{"formula": "polar dissociation of an isolated WF₄(OH) molecule to WF₄⁺ and OH⁻ by electron impact", "xc": "r²SCAN-D4//ωB97X-D3(BJ)", "remark": "not checked against measurements", "thermochemical threshold energy at 0 K [eV]": 11.21}
{"formula": "dissociative electron attachment to gas-phase InCl₂(OH) yielding Cl⁻ and InCl(OH)", "xc": "r²SCAN-D4//ωB97X-D3(BJ)", "remark": "not checked against measurements", "thermochemical threshold energy at 0 K [eV]": 0.06}
{"formula": "dissociative electron attachment to gas-phase SbOF₃ yielding SbF₃⁻ + O", "xc": "ωB97M-V//ωB97X-D3(BJ)", "remark": "not checked against measurements; unsure, as CCSD(T) disagrees", "thermochemical threshold energy at 0 K [eV]": 0.75}
{"formula": "gas-phase dissociative ionization e⁻ + Ti(iPr)(OMe)3 → Ti(OMe)3 + iPr⁺ + 2 e⁻", "xc": "B2GP-PLYP-D3(BJ)//ωB97X-D3(BJ)", "remark": "not checked against measurements", "thermochemical threshold energy at 0 K [eV]": 9.55}
{"formula": "gas-phase dissociative ionization e⁻ + B(SiMe3)Cl2 → B(SiMe3)Cl + Cl⁺ + 2 e⁻", "xc": "r²SCAN-D4//ωB97X-D3(BJ)", "remark": "not checked against measurements", "thermochemical threshold energy at 0 K [eV]": 18.02}
{"formula": "gas-phase DI channel e⁻ + SiHBr₃ → 2e⁻ + SiHBr₂⁺ + Br", "xc": "PBE0-D3(BJ)//ωB97X-D3(BJ)", "remark": "not checked against measurements", "thermochemical threshold energy at 0 K [eV]": 11.52}
{"formula": "gas-phase dissociative ionization e⁻ + BH2(OMe) → BH2 + OCH3⁺ (rearranged) + 2 e⁻", "xc": "ωB97M-V//ωB97X-D3(BJ)", "remark": "not checked against measurements", "thermochemical threshold energy at 0 K [eV]": 13.18}
{"formula": "gas-phase dissociative electron attachment e⁻ + AsCl2(NEtMe) → AsCl2⁻ + NEtMe", "xc": "CCSD(T)//ωB97X-D3(BJ)", "remark": "not checked against measurements; a ground state's spin is unsure", "thermochemical threshold energy at 0 K [eV]": 0.85}
{"formula": "gas-phase ion-pair formation e⁻ + InMe(OH2) → In(OH2)⁺ + CH3⁻ + e⁻", "xc": "r²SCAN-D4//ωB97X-D3(BJ)", "remark": "not checked against measurements", "thermochemical threshold energy at 0 K [eV]": 7.40}
{"formula": "gas-phase dissociative ionization e⁻ + InH2(NEtMe) → InH2⁺ + NEtMe + 2 e⁻", "xc": "B2GP-PLYP-D3(BJ)//ωB97X-D3(BJ)", "remark": "not checked against measurements", "thermochemical threshold energy at 0 K [eV]": 9.39}
{"formula": "gas-phase ion-pair formation e⁻ + ZnMe(dmae) → ZnMe⁻ + dmae⁺ (rearranged) + e⁻", "case": "dmae: 2-dimethylaminoethoxo", "xc": "B2GP-PLYP-D3(BJ)//ωB97X-D3(BJ)", "remark": "not checked against measurements", "thermochemical threshold energy at 0 K [eV]": 8.29}
{"formula": "gas-phase reaction e + CH₂(SiCl₃)₂ → SiCl₃CH₂SiCl₂⁺ + Cl + 2e with rearrangement of the fragment ion", "case": "parent molecule: bis(trichlorosilyl)methane", "xc": "PBE0-D3(BJ)//ωB97X-D3(BJ)", "remark": "not checked against measurements", "thermochemical threshold energy at 0 K [eV]": 11.36}
{"formula": "electron-induced dipolar dissociation of gaseous As(O)H into H⁻ and AsO⁺", "xc": "r²SCAN-D4//ωB97X-D3(BJ)", "remark": "not checked against measurements", "thermochemical threshold energy at 0 K [eV]": 10.26}
{"formula": "electron-impact ion-pair formation from gas-phase Pd(PF₃) giving Pd⁺ + PF₃⁻", "xc": "ωB97M-V//ωB97X-D3(BJ)", "remark": "not checked against measurements; unsure, as CCSD(T) disagrees", "thermochemical threshold energy at 0 K [eV]": 10.35}
{"formula": "dissociative electron attachment to gas-phase IrH₂ yielding IrH⁻ + H", "xc": "ωB97M-V//ωB97X-D3(BJ)", "remark": "not checked against measurements", "thermochemical threshold energy at 0 K [eV]": 1.89}
{"formula": "dissociative electron attachment to gas-phase SiCl₂I yielding I⁻ and SiCl₂", "xc": "CCSD(T)//ωB97X-D3(BJ)", "remark": "not checked against measurements", "thermochemical threshold energy at 0 K [eV]": -1.64}